First-principles data

Crystal & Space group & Case & experimental value & Functional & Remark & Result \\
\hline
InGa$_2$Al$_2$P$_5$ & R3m, #160 & - & - & optB88-vdW & - & calculated band gap 1.30 eV \\
Ag$_2$HgGeTe$_2$Se$_2$ & C2, #5 & - & - & MACE-MPA-0 (machine-learned potential) & - & formation energy -0.18 eV per atom \\
LaPtNiZn & R3m, #160 & - & - & DFT (r2SCAN) & - & density 9.724 g/cm³; mean distance to the nearest neighbour 2.604 Å; lattice constant a 4.301 Å; lattice constant c 14.64 Å; mean distance from the Pt site to its 10 nearest neighbours 2.801 Å \\
CdGaAsS & R3m, #160 & +2% biaxial strain parallel to (0001) & - & hybrid DFT (HSE06) & - & calculated smallest direct gap 1.266 eV \\
Sn$_4$STe$_3$ & C2/m, #12 & - & - & DFT-PBEsol & - & volume 29.0 Å³ per atom \\
Cu$_2$TlAlOSe$_3$ & P1, #1 & - & - & r2SCAN+D3(BJ)-ATM & - & volume 20.1 Å³ per atom \\
Pb$_5$Si$_3$ & P$\bar{4}$3m, #215 & - & - & DFT-PBEsol & - & density of states within about 0.2 eV of the Fermi level 0.173 states/eV per atom; shear modulus (Hill average) 15.07 GPa; Young's modulus (Hill average) 40.28 GPa; elastic constant C11 57.18 GPa; elastic constant C12 32.82 GPa; elastic constant C44 17.38 GPa \\
TaMo$_4$ & R$\bar{3}$m, #166 & - & - & hybrid DFT (HSE06) & - & density of states within about 0.2 eV of the Fermi level 0.390 states/eV per atom \\
V4WFe & Cmmm & - & - & DFT (r2SCAN) & - & lowest optical phonon at the zone centre (negative if imaginary) 179.0 cm⁻¹ \\
Ti$_3$Mo & P4/nmm, #129 & - & - & EAM (force field) & - & lowest optical phonon at the zone centre (negative if imaginary) 88.13 cm⁻¹ \\
Sc$_2$ZnAl & P4/mmm, #123 & +1% biaxial strain parallel to (110) & - & HSEsol & - & volume 18.8 Å³ per atom \\
lithium metathioborate & I$\bar{4}$2d, #122 & - & - & r2SCANh & - & volume 14.7 Å³ per atom \\
NaSbOCl$_4$ & C2/m, #12 & - & - & HSE06+D3(BJ) & - & calculated band gap 3.01 eV \\
NaCaLaBr$_6$ & P3, #143 & - & - & DFT (r2SCAN) & - & static dielectric constant 11.5 \\
Ba$_2$SrCaS$_4$ & P2/m, #10 & +0.75% strain applied along the [100] axis & - & sX-LDA & - & calculated band gap 2.54 eV \\
Y$_6$InBiO$_2$ & Fm$\bar{3}$m, #225 & - & - & DFT (r2SCAN) & - & volume 21.9 Å³ per atom \\
Na$_2$LiI$_3$Br$_6$ & C2/m, #12 & - & - & hybrid DFT (HSE06) & - & calculated band gap 2.24 eV \\
CdGdPtGe$_2$ & I$\bar{4}$m2, #119 & - & - & AM05+U & - & density of states within about 0.2 eV of the Fermi level 0.212 states/eV per atom; spin polarisation near the Fermi level -7.57 %; largest spin moment on one atom 6.925 μB \\
Ti3Ru & Immm & on the lattice of Zr3Ru & - & hybrid DFT (HSE06) & without LO-TO splitting & highest zone-center phonon 181 cm⁻¹ \\
AgPdIn2Bi2 & F222 & - & - & PET-OMat-S (machine-learned potential) & - & volume 24.3 Å³ per atom \\
CdZn$_4$S$_4$Te & R3m, #160 & - & - & DFT (r2SCAN) & - & electron effective mass 0.17 electron masses \\
BaAlZn$_2$ & Fm$\bar{3}$m, #225 & - & - & DFT (r2SCAN) & - & calculated band gap 0.00 eV \\
β-gallia & C2/m, #12 & -4.5% biaxial strain parallel to (001) & unstrained Ga2O3 (C2/m): band gap = 4.98 eV & mBJ & - & calculated band gap 4.81 eV \\
CsHg$_2$GaSe$_4$ & I222, #23 & - & - & DFT (r2SCAN) & without LO-TO splitting & highest zone-center phonon 246 cm⁻¹ \\
inverse Heusler Mn2CoSi & F-43m & - & - & OFR2 & doubtful & density of states within about 0.2 eV of the Fermi level 0.664 states/eV per atom; mean Fermi velocity 1.611 10⁵ m/s; spin polarisation near the Fermi level 99.98 %; largest spin moment on one atom 2.656 μB \\
GaPOS$_3$ & P1, #1 & - & - & evGW@r2SCAN & - & calculated band gap 5.42 eV \\
LiIrSe2 & R-3m, #166 & in the LiIrS2 lattice & - & MACE-MPA-0 (machine-learned potential) & without LO-TO splitting & highest zone-center phonon 266 cm⁻¹ \\
BaMg4Ga2Si & P4/mmm & - & - & PET-MAD-S 1.6 (machine-learned potential) & - & formation energy -0.31 eV per atom \\
Mg$_5$S$_4$Te & I$\bar{4}$m2, #119 & +0.75% biaxial strain parallel to (001) & - & DFT (r2SCAN) & without LO-TO splitting & highest zone-center phonon 384 cm⁻¹ \\
Zn$_2$GaPN$_4$ & I$\bar{4}$, #82 & +1% biaxial strain parallel to (001) & - & DFT (r2SCAN) & - & lowest optical phonon at the zone centre (negative if imaginary) 173.7 cm⁻¹ \\
NaCu2AsTe4 & I-42m & - & - & PBEsol+D3 & doubtful: the gap is so narrow that the bands may be crossed or inverted & calculated smallest direct gap 0.119 eV \\
ZrCoCuZn & F$\bar{4}$3m, #216 & - & - & hybrid DFT (HSE06) & - & elastic constant C44 84.36 GPa; largest spin moment on one atom 1.905 μB; Poisson's ratio (Hill average) 0.286; longitudinal speed of sound in a polycrystal 5.154 km/s; transverse speed of sound in a polycrystal 2.819 km/s; elastic Debye temperature 379.4 K \\